* elementary step SiCl2CH3* + * → SiClCH3* + Cl* on Cu(111): r²SCAN+rVV10//rev-vdW-DF2 (remark: the same calculation in rev-vdW-DF2 missed its lab check) intrinsic activation energy of the surface step, from the adsorbed reactant 0.21 eV